At the r2SCAN+rVV10 level, Y3ScO4Br4 (space group Amm2, #38) shows a layer strain upon isolation from the bulk of -0.3 %, a stacking period per layer in the parent crystal of 8.26 Å and a shortest interatomic distance between layers of 3.84 Å.
At the DFT-HSE06 level, a Ba vacancy in BaHf2O5 (space group C2/m, #12) (on the 2a site, fractional coordinates 0, 0, 0) (remark: further charges may be stable) shows a (+2/+1) thermodynamic transition level above the valence band edge of 0.42 eV, a (+2/+1) thermodynamic transition level below the conduction band edge of 4.69 eV, a (+1/-2) thermodynamic transition level above the valence band edge of 0.85 eV and a (+1/-2) thermodynamic transition level below the conduction band edge of 4.26 eV.